rhombohedral barium calcium tantalum oxide (Ba₂CaTa₂O₈) in No. 166 | WC (remark: doubtful: the cell and its end members may not have kept one structure) | ΔH_mix relative to Ba₃Ta₂O₈ (R3̄m) and Ca₃Ta₂O₈ (R3̄m) 53.31 meV atom⁻¹